First-principles data

| Formula | Case | Functional | Remark | Zinc 2p3/2 core-electron binding energy shift (ΔCEBE) from the same level in the substrate [eV] |
|---|---|---|---|---|
| fluorinated ZnO(10-10) surface of wurtzite, 11.9 F per nm² | surface Zn atom (bonded to O and 2 F, and to 2 F of the adsorbate; 2.7 Å below the adsorbate-free surface's top heavy atom) beside reacted WF6 (split into F5W (on O and Zn) and F (on Zn)), adsorbate coverage of 0.75 per nm² | HSE06 ΔSCF on r2SCAN+rVV10 geometries | its lab check passed, but had no case like this; the surface is metastable, as it has a lower form; other products may be lower | 1.23 |